Computed values

| Crystal | Space group | Case | Method | Electronic density of states near the Fermi level (within about 0.4 eV) [states/eV per atom] |
|---|---|---|---|---|
| Ba2MgAg3Zn4 | P-4m2 | - | r2SCAN meta-GGA | 0.552 |
| NbMoSe4 | - | V_Nb^0 center in a sheet, supercell of 36 atoms | optB86b-vdW | 0.467 |